{"compound": "SZn", "space_group": "Cm, no. 8", "system": "Co at the Zn position (Co_{Zn}) (site 2 of 5), 1/15 substitution", "method": "HSE", "calculated largest gap near EF [eV]": 3.240, "calculated ε(lowest unoccupied) − ε(highest occupied) [eV]": 3.240, "total spin moment ms of the cell [μB]": 3, "maximum spin magnetic moment on a single atom [μB]": 2.594, "measured": "undoped SZn (phase not stated): band gap = 3.7 eV (298 K)"}